Computed values

PBE spin-spin tensor predicts that the NV⁻ defect with Ge(side) and Sn(back) in 3C-SiC strained by (+2, +0.8, 0)% has a D value of 1448 MHz.